Simulation summary

HfMn2O3 (P-62c) was studied in HSE06, where its magnetic moment equals 1.34 μ_B/atom.

Mg6LaIn2 (P4/mmm) was studied in PBEsol, where its mean density of states in a window of roughly ±0.4 eV centred on E_F equals 0.434 states/eV per atom.

A (010) thin film of Ca3Pd (about 10 Å thick, with La for the outermost Ca) was studied in optB86b-vdW, where its work function equals 2.84 eV.

Within PBEsol, Ca6SnSiNF (F-43m) (remark: doubtful: the cell and its end members may not have kept one structure) is found to have an enthalpy of mixing ΔH_mix from the Fm-3m end members Ca6Sn2NF and Ca6Si2NF of 5.208 meV per atom.

A Te_Br center (next to 2 Be) in CsBeBr3 (Cmc2_1) (1 in 18) was studied in PBEsol, where its M_tot per cell equals 1 μ_B and its maximum spin magnetic moment on a single atom equals 0.404 μ_B.

Within MS-B86bl, Bi2SbGaTe6 (Pm) (remark: doubtful: it includes the strain energy of another functional's geometry) is found to have an enthalpy of formation of -0.15 eV atom⁻¹.

Within BEEF-vdW, a Hf_Zr center in YZrN2 (R-3m) (1 in 7) is found to have a mean density of states in a window of roughly ±0.4 eV centred on E_F of 0.228 states/eV per atom.

A neutral Va_S center (site 2 of 2) in lanthanum sulfide (C2/m) (30-atom cell) was studied in HSE06 (remark: doubtful), where its M_tot per cell equals 1.993 μ_B.

Within LDA, In substituting for Al in MnAl12 (Im-3) (1 in 24) (remark: doubtful: it includes the strain energy of another functional's geometry) is found to have a substitution energy of 0.67 eV.

Within HSE06, Na2BaSiSe4(100) (I-42m) (7.4 Å film) is found to have a mean nearest-neighbour distance of 2.520 Å, a distance between the top and bottom atomic planes of the slab of 6.696 Å and a smallest interatomic separation of 2.250 Å.

AuCu4(110) (I4/mmm) (7.7 Å film) was studied in HSE12s, where its computed E_g equals 0.00 eV.

Within r²SCAN, a neutral Ga vacancy (site 5 of 5) in InGa5P3As3 (P3m1) (36-atom cell, from the pure elements) (remark: doubtful) is found to have a defect formation energy of 3.78 eV.

A neutral Se vacancy in Cd6SSe2Te3 (C222) (24-atom cell, from the pure elements) was studied in HSE06 (remark: doubtful: it includes the strain energy of another functional's geometry), where its defect formation energy equals 2.90 eV.

Within HSE06, a neutral Al-on-Ga antisite in MnGaAlO4 (Cmcm) (28-atom cell) (remark: not the ground state) is found to have a computed width of the largest electronic gap close to E_F of 2.748 eV, a computed HOMO-LUMO energy gap ΔE_HL of 2.748 eV, a M_tot per cell of 20 μ_B and a maximum spin magnetic moment on a single atom of 4.478 μ_B.

The (010) surface of AgInSTe (Cc) (13.0 Å film) was studied in LDA, where its conduction band minimum below the vacuum level equals 4.67 eV.

Within r²SCAN+rVV10+SOC, a neutral Y-on-In antisite in Y4InSnC2 (P-6m2) (32-atom cell, from the pure elements) (remark: doubtful: it includes the strain energy of another functional's geometry) is found to have a defect formation energy of 0.71 eV.